Compound & Space group & System & Method & Density of states within about 0.4 eV of the Fermi level [states/eV per atom] \\
\hline
TiPt3Si4 & Pm, no. 6 & Ga_Si defect (site 2 of 4), site fraction 1/16 & r2SCAN+SOC & 0.430 \\